Nb3Au in Fm-3m / r2SCAN (remark: doubtful: it includes the strain energy of another functional's geometry) / enthalpy of mixing ΔH_mix with respect to pure Im-3m niobium and Im-3m gold 47.61 meV/atom